Computed values

| formula | system | method | remark | vacuum-aligned lowest unoccupied level of the product slab, free of gaseous products [eV] |
|---|---|---|---|---|
| dimerized Si(100)-(2×1) with one terminal Si-Cl bond per dimer atom | etch step (*Si)2(*SiCl)SiCl + H2O(g) → (*Si)2(*SiCl)Si(OH) + HCl(g) (H2O replacing Cl), 1.18 nm² supercell | HSE06-D3(BJ)//r2SCAN+rVV10 | its k-points omit Γ, so the gap may be too wide | -4.40 |
| (100) surface of Si0.5Ge0.5 whose dimers each carry OH on silicon and H on germanium, on alternate sides of the row | etch step (*Ge)2(*GeH)Si(OH) + HF(g) + HF(g) → (*Ge)2(*GeH)SiF + HF(g) + H2O(g) (HF replacing OH, with a second HF as the proton's relay), Si site with initial bond lengths Si-O 1.66 Å and Si-Ge 2.39, 2.39, 2.46 Å, breaking the 1.66 Å bond, 1.22 nm² cell | r2SCAN+rVV10 | its k-points omit Γ, so the gap may be too wide; one random arrangement of the alloy | -3.44 |
| dimerized Ge(100)-(2×1) with one terminal Ge-H bond per dimer atom | etch step (*Ge)2GeF2 + HF(g) + H2O(g) → (*Ge)GeF3 + *GeH + H2O(g) (HF breaking the Ge-Ge back bond, with H2O as the proton's relay; once the site has reacted with 1 HF), 1.28 nm² supercell | HSE06-D3(BJ)//r2SCAN+rVV10 | its k-points omit Γ, so the gap may be too wide | -3.82 |